AlHf3B8 [P6/mmm] / GGA-PBEsol / transverse acoustic velocity v_T in polycrystalline form: 4.730 km/s / Debye temperature from elastic constants: 733.3 K
Na2PtH4 [I4/mmm], +1% biaxial strain in the (001) plane / GGA-PBEsol / transverse acoustic velocity v_T in polycrystalline form: 1.701 km/s / Debye temperature from elastic constants: 239.7 K
Nb2LiNaO6 [R3] / PET-OMAD-S (machine-learned potential) / transverse acoustic velocity v_T in polycrystalline form: 2.940 km/s / Debye temperature from elastic constants: 427.6 K
ordered Zn0.5Hg0.5S [P-4m2] / GGA-PBEsol / transverse acoustic velocity v_T in polycrystalline form: 1.942 km/s / Debye temperature from elastic constants: 231.4 K